Simulation summary

The etch step *AlF + HCl(g) → *AlF-Cl + H (on 1 N) (HCl splitting its H-Cl bond) on AlN(10-10), with one F on each top Al and one H on each top N (0.93 nm² cell) was studied in transition-state theory on HSE06-D3(BJ)//r2SCAN+rVV10 (remark: not checked against measurements; a higher saddle may lie on the way), where its log10 of the forward rate per vacant site (s⁻¹) from the gas at a reactant partial pressure of 1 Torr and 25 °C equals -27.7, its log10 of the forward rate per vacant site (s⁻¹) from the gas at a reactant partial pressure of 1 Torr and 250 °C equals -15.0, its log10 of the forward rate per vacant site (s⁻¹) from the gas at a reactant partial pressure of 1 Torr and 600 °C equals -8.1, its log₁₀[k(25 °C)/s⁻¹] for reaction from the adsorbed complex equals -25.3, its log₁₀[k(250 °C)/s⁻¹] for reaction from the adsorbed complex equals -9.7 and its log₁₀[k(600 °C)/s⁻¹] for reaction from the adsorbed complex equals -1.4.
The etch step (*N)2(*NH)SnF + H2O(g) → (*N)2SnF(OH)···*NH2 (H2O adding across the Sn-N back bond (to *NH); Sn in place of the reacting Si atom) on β-Si3N4(0001) with 6.0 NH2 and 6.0 NH per nm² (1.50 nm² cell) was studied in transition-state theory on HSE06-D3(BJ)//r2SCAN+rVV10 with a ωB97M-V cluster correction (remark: r2SCAN+rVV10 missed its lab check on barriers), where its log10 of the forward rate per vacant site (s⁻¹) from the gas at a reactant partial pressure of 1 Torr and 25 °C equals -2.4, its log10 of the forward rate per vacant site (s⁻¹) from the gas at a reactant partial pressure of 1 Torr and 250 °C equals -0.7, its log10 of the forward rate per vacant site (s⁻¹) from the gas at a reactant partial pressure of 1 Torr and 600 °C equals 0.3, its log₁₀[k(25 °C)/s⁻¹] for reaction from the adsorbed complex equals 2.6, its log₁₀[k(250 °C)/s⁻¹] for reaction from the adsorbed complex equals 7.2 and its log₁₀[k(600 °C)/s⁻¹] for reaction from the adsorbed complex equals 9.7.
The reaction SiH4(g) + Cl* → H* + SiH3Cl(g) (exchange with a surface group; the two bonds swap partners) at a surface Si atom on Cl-passivated Si(001)-(2×1) with −1.5% biaxial in-plane strain (2.29 nm² surface cell) was studied in transition-state theory on ωB97M-V//r2SCAN+rVV10 with a CCSD(T) cluster correction (remark: not checked against measurements), where its log10 of the rate in s⁻¹ per unoccupied site for gas-phase reactant at 1 Torr crossing the barrier at 400 °C equals -9.8, its log10 of the rate in s⁻¹ per unoccupied site for gas-phase reactant at 1 Torr crossing the barrier at 600 °C equals -6.8, its log10 of the rate in s⁻¹ per unoccupied site for gas-phase reactant at 1 Torr crossing the barrier at 800 °C equals -4.9 and its log10 of the rate in s⁻¹ per unoccupied site for gas-phase reactant at 1 Torr crossing the barrier at 1000 °C equals -3.6.
Within transition-state theory on RPBE//r2SCAN+rVV10, the ligand transfer O* + SO2Cl2 → O-SO2Cl* + Cl*, which hands Cl to a top Si atom (originally bonded to 4 O) on a-SiO2 with 1.4 free OH/nm² (1.45 nm² surface cell) (remark: not checked against measurements; one patch of a glass that a learned potential made; the site is in a strained three-membered ring; the surface is metastable, as it has a lower form) is found to have a base-10 logarithm of the forward rate per unoccupied site in s⁻¹, from the gas at 1 Torr, 150 °C of -31.1, a base-10 logarithm of the forward rate per unoccupied site in s⁻¹, from the gas at 1 Torr, 250 °C of -25.1 and a base-10 logarithm of the forward rate per unoccupied site in s⁻¹, from the gas at 1 Torr, 350 °C of -21.0.
Within transition-state theory on HSE06-D3(BJ)//r2SCAN+rVV10 with a ωB97M-V cluster correction, the reaction GeCl4(g) → GeCl3* + Cl* (dissociative adsorption) at the two atoms of one dimer (bare Ge and bare Ge) on otherwise H-covered Si(001)-2×1 (2.36 nm² cell) (remark: r2SCAN+rVV10 missed its lab check on barriers) is found to have a log10 of the rate in s⁻¹ per unoccupied site for gas-phase reactant at 1 Torr crossing the barrier at 400 °C of 3.0, a log10 of the rate in s⁻¹ per unoccupied site for gas-phase reactant at 1 Torr crossing the barrier at 600 °C of 2.8, a log10 of the rate in s⁻¹ per unoccupied site for gas-phase reactant at 1 Torr crossing the barrier at 800 °C of 2.6, a log10 of the rate in s⁻¹ per unoccupied site for gas-phase reactant at 1 Torr crossing the barrier at 1000 °C of 2.6, a lg(k/s⁻¹), adsorbed state → TS, at 400 °C of 10.1 and a lg(k/s⁻¹), adsorbed state → TS, at 600 °C of 10.6.
The reaction SiH3(g) + H* → SiH4(g) (abstraction by a radical) at a surface C atom at a step's edge on H-passivated 4H-SiC(0001) surface with bilayer steps (2.62 nm² surface cell) was studied in transition-state theory on r2SCAN+rVV10 (remark: this method missed its lab check on barriers; a barrierless path may exist), where its log10 of the rate in s⁻¹ per unoccupied site for gas-phase reactant at 1 Torr crossing the barrier at 1100 °C equals 2.5, its log10 of the rate in s⁻¹ per unoccupied site for gas-phase reactant at 1 Torr crossing the barrier at 1350 °C equals 2.8 and its log10 of the rate in s⁻¹ per unoccupied site for gas-phase reactant at 1 Torr crossing the barrier at 1600 °C equals 3.1.